Computed values

With r²SCAN, we obtain for CoH6Lu (R-3m) ((0001)-plane biaxial strain: +1.5%) a lowest optical phonon frequency at Γ (imaginary shown as negative) of 56.37 cm-1, a mean electronic dielectric constant ε∞ of 7.252, a polarization-averaged long-wavelength refractive index of 2.693 and a linear birefringence (e-ray index minus o-ray index) of 0.134.

Calculations on NiO6RuSr (P312) with PBEsol+SOC yield a density of states N(E) averaged over approximately EF ± 0.2 eV of 0.531 states/eV per atom, a largest local spin magnetic moment μ_spin of 1.057 μB and a maximum absolute local orbital moment of 0.064 μB.

Calculations on 1T-palladium ditelluride (uniaxial [11-20] strain of +2%) with rev-vdW-DF2 yield a lowest optical phonon frequency at Γ (imaginary shown as negative) of 71.85 cm-1.

Calculations on Al2CuRu3 (P4/mmm) with HSE06 (remark: without LO-TO splitting) yield a top zone-centre optical mode of 321 cm-1.

With r2SCAN+SOC, we obtain for Al2GaN5Sc2 (C2) (remark: doubtful: it includes the strain energy of another functional's geometry) a ΔHf of -1.4 eV atom⁻¹.

Calculations on SiTiZn2 (P4/mmm) ((001)-plane biaxial strain: +1%) with LDA yield a lowest optical phonon frequency at Γ (imaginary shown as negative) of 157.6 cm-1.

Calculations on N6Zn (P21/c) ((100)-plane biaxial strain: +1%) with r2SCAN+D3(BJ) (remark: doubtful: the differences between the cells may be largely numerical noise or rounding; without LO-TO splitting) yield a top zone-centre optical mode of 2281 cm-1.

With r²SCAN, we obtain for Be4Mg3Se2Te5 (R3m) an atomic volume of 25 Å^3/atom.